* orthorhombic Ba2In2O5(100) on top of tetragonal InGaSb2(112) [zincblende (110)]: r²SCAN+rVV10 with HSE06 band edges valence offset (film less substrate) -1.89 eV, conduction offset (film less substrate) 0.17 eV
* V2AlC/ZnSe(001) stack: r²SCAN with HSE06 band edges (remark: this method failed its lab check) electron barrier 0.71 eV, hole barrier 1.58 eV
* IrPt gate on Al2O3: r²SCAN with HSE06 band edges (remark: a learned potential made the glass; doubtful) hole barrier 3.106 eV
* β-Al1.25In0.5Ga0.25O3/β-Al0.5In0.25Ga1.25O3 on β-Al1.25In0.5Ga0.25O3(010): a dielectric-dependent hybrid with spin–orbit coupling (remark: this method failed a lab check: barrier for holes) hole barrier from the first layer into the second -0.257 eV
* In(101) bonded to CoSi2(110) (fluorite type): r²SCAN+rVV10 work of separation 1.79 J/m², work of adhesion (at most twice the metal's surface energy) 1.03 J/m², contact angle 0 degrees, spacing 2.23 Å
* tetragonal CaCrO4(100) on top of monoclinic V2O5(001): r²SCAN+rVV10 with HSE06 band edges valence offset (film less substrate) 1.59 eV, conduction offset (film less substrate) 2.32 eV
* junction between PbZrO3 and Pb0.5Sr0.5HfO3, coherently strained to (001)-oriented PbZrO3: a dielectric-dependent hybrid with spin–orbit coupling (remark: this method failed a lab check: barrier for electrons) electron barrier from the first layer into the second 0.793 eV
* NiAl/BP(001) stack: r2SCAN meta-GGA interface energy 1.70 J/m²
* junction between Sr0.5Pb0.5Sn0.75Ti0.25O3 and KNbO3, coherently strained to (001)-oriented Sr0.5Pb0.5Sn0.75Ti0.25O3: a dielectric-dependent hybrid with spin–orbit coupling hole barrier from the first layer into the second 0.588 eV, calculated first layer's gap 3.965 eV, calculated second layer's gap 2.838 eV
* tetragonal MnPt(101)/orthorhombic SiSe2(100): r²SCAN+rVV10 with HSE06 band edges (remark: this method failed a lab check: a barrier's change between two metals on one substrate) electron barrier 1.17 eV, hole barrier 1.49 eV
* Pnma Pt2Ge3(100) on R-3m Tl2O(0001): r²SCAN+rVV10 with HSE06 band edges (remark: this method failed a lab check: a barrier's change between two metals on one substrate) electron barrier -0.25 eV, hole barrier 1.21 eV
* HfW2/AlGaN2(000-1) stack: r2SCAN meta-GGA interface energy 0.56 J/m²
* I41md TaP(103) on R-3m NaInSe2(10-14): r²SCAN+rVV10 (remark: this method failed a lab check: work of separation) work of separation 0.65 J/m²
* Fd-3m HfMo2(111) on P63mc BeO(0001)A: r²SCAN+rVV10 with HSE06 band edges (remark: this method failed a lab check: a barrier's change between two metals on one substrate) electron barrier 4.88 eV, hole barrier 4.72 eV
* Tm0.9Ba0.1O1.45/4H-SiC insulator-semiconductor interface: r²SCAN with hybrid band edges (remark: a learned potential made the glass; 4f levels left out) hole barrier 2.379 eV
* monolayer GaSe on NiSi2(111): r²SCAN+rVV10 unrelaxed work of separation 0.375 J/m², spacing 2.983 Å, work function of the contact 4.576 eV, change of vacuum level on adding the sheet -0.058 eV